Simulation summary

[r²SCAN] Sc8C2N3 (C2/m), (310) surface: E_surf = 1.43 J/m²
[r²SCAN] MgCu2 (P63/mmc), (10-12) surface: work function φ = 3.82 eV
[r²SCAN] Mn3Si (trimanganese silicide) (Pm-3n): calculated band gap Eg = 0.00 eV; vs expt.: Mn3Si (Fm-3m): band gap 0 eV (metallic, no gap)
[r²SCAN] TiOsBe2 (Fm-3m): magnetic moment per atom = 0.00 Bohr magnetons per atom
[r²SCAN] Pd6TiHf (P6_3/mmc): bulk modulus B = 196 GPa
[GGA-PBEsol] TiNi6Ga (P4/mmm): cell volume per atom = 11.1 Å³/atom
[r²SCAN] V2BiYO8 (I-4m2): magnetic moment per atom = 0.00 Bohr magnetons per atom
[r²SCAN] (101) PtNiGe2 surface (P2_1/m), non-spin-polarized: work function φ = 4.98 eV
[r²SCAN] Hf2Ir6B (Fm-3m): bulk modulus B = 300 GPa
[HSE06+D3] Sb2SiTe4 (R-3m): magnetic moment per atom = 0.00 Bohr magnetons per atom
[r2SCANh, of the electrons alone, at long wavelengths] Ga3InN4 (Cm): birefringence = 0.046, RI = 2.373
[GGA-PBEsol] (001) InLa2N surface (Cmcm): E_surf = 0.80 J/m²
[G0W0@r2SCAN (with r2SCAN's spin-orbit coupling added)] Bi2InTaO7 (Imma): calculated minimum direct band gap (G0W0+SOC) = 3.07 eV, calculated Eg,dir − Eg (G0W0+SOC) = 0.00 eV
[r2SCAN with the coupling to phonons] Al4CoSr (Pmma): γ (r2SCAN) = 6.66 mJ/(mol K²)
[r²SCAN] Y8P4S3 (C2/m): modulus of rigidity (G) = 56 GPa, modulus of elasticity in tension = 139 GPa
[Boltzmann equation in the hybrid HSE06] chalcopyrite ZnSiP2 (I-42d): relative coherence contribution to the lattice thermal conductivity at 300 K (BTE, HSE06) = 0.57 %, lattice thermal conductivity anisotropy ratio κ_max/κ_min at 300 K (BTE, HSE06) = 1.03, lattice thermal conductivity along the least conductive direction at 300 K (BTE, HSE06) = 27.21 W/(m·K), HSE06 mean relative line width of the phonon modes at 300 K from the Peierls-Boltzmann equation = 0.62 %, directionally averaged HSE06 κL at 300 K = 27.5 W/(m·K)
[r2SCAN+rVV10] Pd2Ta3 (R-3m): cell volume per atom = 16.6 Å³/atom
[Meep, on r2SCAN] Bi12YO20 (I23): 365 nm extinction ratio as a wire-grid polarizer = 5.4 dB, transmission of the wire grid at 365 nm = 87 %
[r2SCAN+rVV10] Al4MnCdS8 (P-4): Λ50 at 300 K (phonon BTE, r2SCAN) = 131.2 nm, four-phonon contribution to the total scattering rate of heat-carrying phonons at 300 K (BTE, r2SCAN) = 9.0 %
[HSE] calcium-ferrite-type Co2CaO4: calculated band gap Eg = 3.57 eV
[strained cells' levels (r2SCAN, without spin-orbit coupling)] AlGaCu2Te4 (I-4): deformation potential E_def of the valence band = 1.9 eV
[r²SCAN] CuRuO4 (Pnc2): cell volume per atom = 10.0 Å³/atom
[r²SCAN] PrZn2P2 (P-3m1), (10-12) surface: E_surf = 0.65 J/m²
[AMSET without the carriers' screening of phonons (r2SCAN's bands fitted to HSE06's, with spin-orbit coupling)] MoIn2O6 (P4_2/mnm): n-type carrier mobility at 900 K computed with AMSET = 5 cm²/(V s), n-type PF_max at 900 K calculated with AMSET = 2.4 μW/(cm K²), n-type Seebeck coefficient S (10¹⁹ cm⁻³, 900 K, AMSET) = -369 μV/K, peak n-type ZT at 900 K with an assumed lattice thermal conductivity = 0.19, electron mobility μe at 900 K along the second-highest-mobility axis (AMSET) = 3 cm²/(V s), polar optical phonon scattering rate of electrons in the pure crystal at 900 K = 464.7 per ps
[r²SCAN] ScC (Pnma): magnetic moment per atom = 0.00 Bohr magnetons per atom
[r²SCAN] La2MgMnO6 (R-3), (11-23) surface: E_surf = 1.57 J/m²
[GGA-PBEsol] BeCdTe2 (I-42d), temperature: 300: κ_lat,c (300 K, BTE, PBEsol) = 6.06 W/(m·K)
[r2SCAN's bands fitted to HSE06's (with spin-orbit coupling)] Ag2TeS3 (Cc), temperature: 600, bands: hse06, doping: 19: signed HSE06+SOC energy gap of the underlying bands (negative = overlap) = 1.93 eV
[r²SCAN] Mg2GaSbO6 (R3), temperature: 300: LTC in the direction of easiest heat flow at 300 K from the phonon Boltzmann equation at the r2SCAN level = 11.30 W/(m·K), κL (avg., isotopically pure, 300 K, r2SCAN-BTE) = 11.07 W/(m·K), four-phonon contribution to the total scattering rate of heat-carrying phonons at 300 K (BTE, r2SCAN) = 3.4 %, Λ50 at 300 K (phonon BTE, r2SCAN) = 65.4 nm, BTE-calculated LTC along the a axis at 300 K using r2SCAN = 11.30 W/(m·K), BTE-calculated b-direction phonon thermal conductivity κph at 300 K in r2SCAN = 11.30 W/(m·K)
[r²SCAN] CaAlF5 (calcium pentafluoroaluminate) (P2_1/c): formation energy per atom = -4.02 eV per atom
[r²SCAN] MoTi4C5 (R-3m): magnetic moment per atom = 0.00 Bohr magnetons per atom
[GGA-PBEsol] Ca2InN (Cmcm), wavelength: 633, thickness: 10: lowest plasma energy Ep over electric-field directions = 0.57 eV, intermediate-to-maximum principal plasma frequency ratio = 0.69, reflectance R at λ = 633 nm = 47 %, plasmonic FOM (−Re ε/Im ε) at 633 nm = 0.00, L* = 72, a* = 1